Computed values

Calculations on the reaction Al(SH)3(g) + e⁻ → Al(SH)2⁺(g) + SH(g) + 2e⁻ with r²SCAN-D4//ωB97X-D3(BJ) (remark: not checked against measurements) yield a thermochemical threshold energy at 0 K of 11.10 eV. Calculations on the gas-phase dissociative ionization e⁻ + Mo(OEt) → Mo + OEt⁺ (rearranged) + 2 e⁻ with PBE0-D3(BJ)//ωB97X-D3(BJ) (remark: not checked against measurements) yield a thermochemical threshold energy at 0 K of 9.26 eV. Calculations on the gas-phase DEA reaction MoO2Cl2(AsH3) + e⁻ → MoO2Cl(AsH3)⁻ + Cl with B2GP-PLYP-D3(BJ)//ωB97X-D3(BJ) (remark: not checked against measurements; a ground state's spin is unsure) yield a thermochemical threshold energy at 0 K of 1.89 eV. Calculations on the gas-phase dissociative electron attachment e⁻ + GaH2(NEtMe) → GaH(NEtMe) + H⁻ with r²SCAN-D4//ωB97X-D3(BJ) (remark: not checked against measurements) yield a thermochemical threshold energy at 0 K of 2.67 eV. Calculations on dissociative electron capture by gaseous V(O)H2 to give VH2 + O⁻ with CCSD(T)//ωB97X-D3(BJ) (remark: not checked against measurements; some of this molecule's thresholds have a large triples correction) yield a thermochemical threshold energy at 0 K of 5.27 eV. With ωB97M-V//ωB97X-D3(BJ), we obtain for the gas-phase DEA reaction MnH(CO)2 + e⁻ → Mn(CO)2⁻ + H (remark: not checked against measurements; a ground state's spin is unsure; spin-contaminated) a thermochemical threshold energy at 0 K of 2.03 eV. With PBE0-D3(BJ)//ωB97X-D3(BJ), we obtain for the gas-phase dissociative ionization e⁻ + SnF2Cl → SnFCl + F⁺ + 2 e⁻ (remark: not checked against measurements) a thermochemical threshold energy at 0 K of 20.15 eV. With ωB97M-V//ωB97X-D3(BJ), we obtain for the gas-phase electron-impact dissociative ionization MnH(CO)4 + e⁻ → H⁺ + Mn(CO)4 + 2e⁻ (remark: not checked against measurements; a ground state's spin is unsure) a thermochemical threshold energy at 0 K of 16.34 eV. Calculations on the gas-phase dissociative electron attachment e⁻ + HCHO → HCO + H⁻ with PBE0-D3(BJ)//ωB97X-D3(BJ) (remark: not checked against measurements) yield a thermochemical threshold energy at 0 K of 3.03 eV. Calculations on the gas-phase dissociative electron attachment e⁻ + CF2=CH → CF2C⁻ + H (parent molecule: 2,2-difluorovinyl radical) with B2GP-PLYP-D3(BJ)//ωB97X-D3(BJ) (remark: not checked against measurements) yield a thermochemical threshold energy at 0 K of 2.06 eV. Calculations on the gas-phase DEA reaction ZrFCl3 + e⁻ → ZrFCl2⁻ + Cl with CCSD(T)//ωB97X-D3(BJ) (remark: not checked against measurements; a ground state's spin is unsure) yield a thermochemical threshold energy at 0 K of 3.57 eV. Calculations on the gas-phase dissociative ionization e⁻ + NiCl2(cod) → NiCl2 + cod⁺ + 2 e⁻ (cod: 1,5-cyclooctadiene) with r²SCAN-D4//ωB97X-D3(BJ) (remark: not checked against measurements) yield a thermochemical threshold energy at 0 K of 9.58 eV. Calculations on the gas-phase electron-impact dissociative ionization TiCl3(OCH2CF3) + e⁻ → OCH2CF3⁺ (rearranged) + TiCl3 + 2e⁻ with PBE0-D3(BJ)//ωB97X-D3(BJ) (remark: not checked against measurements) yield a thermochemical threshold energy at 0 K of 11.79 eV. Calculations on the gas-phase dissociative ionization e⁻ + CH3C≡CH → C2H⁺ + CH3 + 2 e⁻ (parent molecule: propyne) with CCSD(T)//ωB97X-D3(BJ) yield a thermochemical threshold energy at 0 K of 16.97 eV. Calculations on the gas-phase dissociative ionization e⁻ + MoCl4(NCMe) → MoCl3(NCMe) + Cl⁺ + 2 e⁻ (NCMe: acetonitrile) with B2GP-PLYP-D3(BJ)//ωB97X-D3(BJ) (remark: not checked against measurements) yield a thermochemical threshold energy at 0 K of 16.43 eV. Calculations on the gas-phase ion-pair formation e⁻ + BCpCl2 → BCpCl⁺ + Cl⁻ + e⁻ with PBE0-D3(BJ)//ωB97X-D3(BJ) (remark: not checked against measurements) yield a thermochemical threshold energy at 0 K of 6.31 eV. Calculations on the gas-phase dissociative electron attachment e⁻ + NMe3 → NMe2⁻ + CH3 (parent molecule: trimethylamine) with B2GP-PLYP-D3(BJ)//ωB97X-D3(BJ) (remark: not checked against measurements) yield a thermochemical threshold energy at 0 K of 2.74 eV. Calculations on the gas-phase ion-pair formation e⁻ + GeH(OH)2 → Ge(OH)2⁺ + H⁻ + e⁻ with PBE0-D3(BJ)//ωB97X-D3(BJ) (remark: not checked against measurements) yield a thermochemical threshold energy at 0 K of 10.10 eV. With r²SCAN-D4//ωB97X-D3(BJ), we obtain for the gas-phase dissociative electron attachment e⁻ + VF → V + F⁻ (remark: not checked against measurements; a ground state's spin is unsure) a thermochemical threshold energy at 0 K of 2.94 eV. Calculations on the gas-phase electron-impact dissociative ionization WOI + e⁻ → O⁺ + WI + 2e⁻ with PBE0-D3(BJ)//ωB97X-D3(BJ) (remark: not checked against measurements) yield a thermochemical threshold energy at 0 K of 21.09 eV. With ωB97M-V//ωB97X-D3(BJ), we obtain for the gas-phase dissociative ionization e⁻ + tBu-amd → CH3C(N)NC(CH3)3⁺ (rearranged) + tBu + 2 e⁻ (parent molecule: the neutral radical of the N,N'-di-tert-butylacetamidinato ligand) (remark: not checked against measurements) a thermochemical threshold energy at 0 K of 8.57 eV. With PBE0-D3(BJ)//ωB97X-D3(BJ), we obtain for the gas-phase dissociative electron attachment e⁻ + SiMe(OH)2 → SiMe(OH)⁻ + OH (remark: not checked against measurements) a thermochemical threshold energy at 0 K of 3.81 eV. Calculations on the gas-phase DEA reaction CF3CF2CH3 + e⁻ → CH3CFCF3⁻ + F (parent molecule: 1,1,1,2,2-pentafluoropropane) with ωB97M-V//ωB97X-D3(BJ) (remark: not checked against measurements) yield a thermochemical threshold energy at 0 K of 3.78 eV. Calculations on the gas-phase dissociative electron attachment e⁻ + Mo(MeCp)(CO)(NO) → Mo(CO)(NO)⁻ + MeCp with ωB97M-V//ωB97X-D3(BJ) (remark: not checked against measurements; spin-contaminated) yield a thermochemical threshold energy at 0 K of 3.39 eV. Calculations on electron-induced heterolytic cleavage of gas-phase BiO into the Bi cation and the O anion with r²SCAN-D4//ωB97X-D3(BJ) (remark: not checked against measurements; an atom's spin-orbit lowering may be too small) yield a thermochemical threshold energy at 0 K of 9.67 eV. With ωB97M-V//ωB97X-D3(BJ), we obtain for the gas-phase electron-impact dissociative ionization TaClBr + e⁻ → Cl⁺ + TaBr + 2e⁻ (remark: not checked against measurements; includes a large, rough spin-orbit shift; a ground state's spin is unsure) a thermochemical threshold energy at 0 K of 17.94 eV. Calculations on dissociative electron capture by gaseous AlH(OSiH3) to give Al(OSiH3) + H⁻ with CCSD(T)//ωB97X-D3(BJ) (remark: not checked against measurements) yield a thermochemical threshold energy at 0 K of 0.69 eV. With B2GP-PLYP-D3(BJ)//ωB97X-D3(BJ), we obtain for the gas-phase dissociative ionization e⁻ + Pd(OH)2 → Pd(OH) + OH⁺ + 2 e⁻ (remark: not checked against measurements) a thermochemical threshold energy at 0 K of 15.36 eV. With PBE0-D3(BJ)//ωB97X-D3(BJ), we obtain for electron-impact production of F⁺ from gaseous AsF with neutral As and 2 free electrons in the final state (remark: not checked against measurements) a thermochemical threshold energy at 0 K of 21.59 eV. Calculations on dissociative electron capture by gaseous InCl2I to give InCl2 + I⁻ with ωB97M-V//ωB97X-D3(BJ) (remark: not checked against measurements) yield a thermochemical threshold energy at 0 K of -0.36 eV. Calculations on e + XeF4 → F + XeF3+ + 2e (dissociative ionization, gas phase) with CCSD(T)//ωB97X-D3(BJ) (remark: not checked against measurements) yield a thermochemical threshold energy at 0 K of 13.01 eV. Calculations on the gas-phase dissociative ionization e⁻ + Ga(NEtMe)3 → Ga(NEtMe)2 + NEtMe⁺ (rearranged) + 2 e⁻ with r²SCAN-D4//ωB97X-D3(BJ) (remark: not checked against measurements) yield a thermochemical threshold energy at 0 K of 8.17 eV.